DFT results

Task: estimate the PBEsol result for CsK2Br3 (No. 71).
Answer: bulk modulus 14 GPa